Calculations on C<sub>2</sub>NF<sub>3</sub> (Pnma) with HSE06+D3 yield a ΔH<sub>f</sub> of -0.90 eV/atom.